First-principles data

* 4H-SiC [P63mc], As on Si's site next to Mg on Si's site, 4H polytype, charge +1, Cs symmetry, local vibrational mode: the 2nd highest of 4, mostly of atoms other than the defect's Mg, in a phonon gap: PBEsol at r²SCAN's lattice (remark: its lab check passed, but had no case like this) harmonic vibrational frequency 662 cm-1
* α-cristobalite SiO2(101) with 4.9 single silanols per nm², reaction O-AlEt2* + NH2 → O-AlEt(CH2CH2)* + NH3 (hydrogen abstraction by a radical; following O-H* + AlEt3 → O-AlEt2* + C2H6; the grafted Al is bonded to one O and one OH of the surface), 1.63 nm² cell: r²SCAN+rVV10 (remark: no other adsorption site was searched) ΔZPE_ads (pre-reaction state) 0.08 eV
* bare copper(111), reaction Hf(NMe2)4 → C8H23HfN4* + H* (by C-H scission; Hf(NMe2)4 = tetrakis(dimethylamido)hafnium) at a full inhibitor layer of (dimethylamino)dimethyl(octyl)silane (bound by SiMe2(nOct)(NMe2) → SiC12H28N* + ½ H2; 1.3 per nm²), supercell area of 1.48 nm²: optB88-vdW//r²SCAN+rVV10 (remark: not checked against measurements; the inhibitors move aside, over an unknown barrier) reaction energy before product desorption, relative to the separated reactants 0.52 eV
* dissociative ionization of gaseous RuH₂F by electron impact to give rearranged RuH₂⁺, neutral F and 2 outgoing electrons: r²SCAN-D4//ωB97X-D3(BJ) (remark: not checked against measurements; a species has a lower, rearranged form) thermodynamic threshold energy at 0 K 12.04 eV
* amorphous InGaZnO4 (cooled at 270 K/ps), O atom (bonded to 2 In and 2 Zn; 3.59 Å from the defect) at an O vacancy holding two H (charge 0; as two H on metals; the missing O was bonded to 1 In, 1 Ga and 2 Zn; nearest metals Ga at 1.8 Å, Zn at 2.0 Å, In at 2.2 Å, Zn at 2.3 Å and In at 3.6 Å): r²SCAN (remark: not checked against measurements; a learned potential made the glass; with the core hole its sign may differ) initial-state O 1s core-level shift (CLS) from the mean O binding energy in the defect-free film 0.15 eV, initial-state oxygen 1s core-electron binding energy minus that of the same atom without the defect 0.01 eV
* KNi₂In₉ intermetallic [P6/mmm], r2SCAN-optimized geometry: r²SCAN ballistic conductance per unit area across the (0001) plane 0.378 ×10¹⁵ S/m², ballistic conductance per unit area across the (101̄0) plane 0.283 ×10¹⁵ S/m², ballistic conductance per unit area across the (112̄0) plane 0.281 ×10¹⁵ S/m², ballistic conductance per unit area across the (101̄1) plane 0.367 ×10¹⁵ S/m²
* interstitial oxygen in amorphous indium zinc oxide (In:Zn = 1:5), site hosting a peroxo group at defect charge 0, one O having Zn and In neighbors at 2.05 and 2.39 Å respectively, its partner two Zn at 2.03 and 2.22 Å: HSE06 (remark: a learned potential made the glass; not checked against measurements, and a related check on crystals missed; the RPA puts such levels lower in energy; one site in one model) (0/-2) transition level below the conduction band 0.40 eV
* gas-phase VCl₄ fragmenting into VCl₃ and atomic chlorine: B2GP-PLYP-D3(BJ)//ωB97X-D3(BJ) (remark: not checked against measurements) D_0 3.34 eV